Crystal; Symmetry; Method; Distance to the next valence band of its spin [eV]
Tl₂SrUSe₄; P2/m, monoclinic; r²SCAN+rVV10; 0.31